DFT results

compound  space group  case  theory  remark  result
α-SnO  -  B replacing O  hybrid DFT (HSE06)  this charge state isn't settled  distance from the B atom to its nearest neighbour, O (charge +3) 1.29 Å; displacement of the B atom from the lattice site (charge +3) 0.85 Å
YAG (Y$_3$Al$_5$O$_{12}$)  Ia$\bar{3}$d  B replacing Y  DD-RSH-CAM  this charge state isn't settled  distance from the B atom to its nearest neighbour, O (charge +4) 1.39 Å; displacement of the B atom from the lattice site (charge +4) 1.24 Å; distance from the B atom to its nearest neighbour, O (charge +3) 1.48 Å; displacement of the B atom from the lattice site (charge +3) 1.02 Å